r²SCAN+rVV10 gives Ba2GaBiAs (barium gallium bismuth arsenide) in P21/m an average QTAIM atomic volume of Ba of 31.0 Å³, an average QTAIM atomic volume of Ga of 25.5 Å³, an average QTAIM atomic volume of Bi of 51.7 Å³ and an average QTAIM atomic volume of As of 38.9 Å³.
r2SCAN gives Ti4AlC2Se in P-6m2 an average QTAIM atomic volume of Ti of 9.6 Å³, an average QTAIM atomic volume of Al of 23.5 Å³, an average QTAIM atomic volume of C of 13.6 Å³ and an average QTAIM atomic volume of Se of 20.4 Å³.
r2SCAN predicts that Ca3Ni7In2 in R-3m has an average QTAIM atomic volume of Ca of 13.3 Å³, an average QTAIM atomic volume of Ni of 16.9 Å³ and an average QTAIM atomic volume of In of 18.8 Å³.
r²SCAN+rVV10 gives C11H18F3NO3 in P21/m an average QTAIM atomic volume of C of 7.4 Å³, an average QTAIM atomic volume of H of 5.9 Å³, an average QTAIM atomic volume of O of 17.8 Å³, an average QTAIM atomic volume of N of 9.5 Å³ and an average QTAIM atomic volume of F of 15.5 Å³.